Calculations on monoclinic InGa₃P₂Sb₂ (Cc) with SCAN0 (remark: doubtful: it includes the strain energy of another functional's geometry) yield a configurational energy (Cmm2 ordering taken as zero) of 6.895 meV per atom.
With r2SCAN+rVV10, we obtain for monoclinic V₂MoO₈ (C2) (remark: doubtful: it includes the strain energy of another functional's geometry) a configurational energy (Cmm2 ordering taken as zero) of 1.631 meV per atom.
Calculations on orthorhombic Ga₂In₂P₃As (Cmm2) (P1 atomic arrangement) with HSE06 yield a configurational energy (Cmm2 ordering taken as zero) of 0.375 meV per atom.
With HSE06, we obtain for monoclinic In₂Ga₂PAs₃ (Cc) (ordered, space group P1, 58% unlike pairs) a configurational energy (Cmm2 ordering taken as zero) of 5.548 meV per atom.